According to r²SCAN+rVV10, InSbTe2 (space group R-3m) has a bulk modulus B0 of 40 GPa.
According to G0W0 from r²SCAN, sudburyite (palladium antimonide) (space group P63/mmc) has a G0W0 electron lifetime at 2 eV of 7.8 fs, a mean free path for inelastic scattering of 2 eV electrons at the G0W0 level of 7.2 nm, a mean free path for inelastic scattering of 5 eV electrons at the G0W0 level of 2.7 nm, a hot-hole lifetime at 2 eV (G0W0) of 10.6 fs and an inelastic scattering length of holes at 2 eV in the G0W0 approximation of 5.7 nm.
At the derived from AMSET without the carriers' screening of phonons (r²SCAN's bands fitted to HSE06's, with spin-orbit coupling), and from the phonons' Boltzmann equation (r²SCAN) level, chalcopyrite CdGeP2 (space group I-42d) shows a ZT_max (p-type, T = 300 K, calculated κph) of 0.0264.
At the perturbation theory (r²SCAN) level, monoclinic Cu2ZnIn2S5 (space group Cm) shows an AMSET input high-frequency relative permittivity of 8.1.
At the r²SCAN with the coupling to phonons level, hexagonal ThNiAl (space group P-62m) shows an electronic specific heat coefficient γ calculated with r2SCAN of 4.18 mJ/(mol K²).
According to HSEsol, Ga4SnS8 (space group R3m) has a net spin moment of 0.00 μ_B/atom.
At the r²SCAN, with independent particles level, Ti2WPd (space group P4/mmm) shows a k_film(365 nm) of 2.73 and a film RI at 365 nm of 2.97.
According to r2SCAN meta-GGA, a L10 MnGa(110) slab (space group P4/mmm) has a surface energy σ of 1.31 J m⁻².
According to HSE06 hybrid DFT, La2ZnO4 (space group Cmce) has a net spin moment of 0.00 μ_B/atom.
According to r2SCAN meta-GGA, a tetragonal Zr6C2N(110) slab (space group P42/mnm) has a surface energy σ of 2.14 J m⁻².
According to r2SCAN meta-GGA, rutile (titania) has a computed Kane energy parameter of the lowest vertical band-to-band transition of 0.00 eV.
At the r2SCAN meta-GGA level, a trigonal RbCu3Se2(10-13) slab (space group P-3m1) shows a surface energy σ of 0.33 J m⁻².
At the TASK level, 2H-silver aluminum oxide shows a computed TASK lowest direct band gap minus fundamental band gap of 1.09 eV.
At the the Boltzmann equation for a metal (r²SCAN, scaled by Ziman's formula, with PBEsol's spin-orbit correction) level, orthorhombic NaHgIn4 (space group Cmmm) shows a phonon-limited resistivity at 77 K from the Ziman formula (r2SCAN, including any spin-orbit correction) of 5.46 μΩ cm.
At the HSE06 hybrid DFT level, rhombohedral ScInSe2 (space group R-3m) shows a computed direct band gap of 1.45 eV.
According to r2SCAN meta-GGA, tetragonal AuTl8 (space group I4/mmm) has an E_f of 0.02 eV/atom.